Compound  Space group  System  Theory  Remark  Result
BaLaPSe  R3m  -  mTASK  -  average electron effective mass 0.43 m0
Mn1 S4 Si1 Tl2  I-42m, no. 121  -  r2SCAN+rVV10  -  average electron effective mass 0.31 m0
O8 Pt1 Te2  C2/m, no. 12  -  rev-vdW-DF2  doubtful: two programs disagree under rev-vdW-DF2  volume 14.9 Å3/atom
Pt1 S8 Ti3  R-3m, no. 166  at p = 3 GPa  HSE12s  -  theoretical band gap 0.67 eV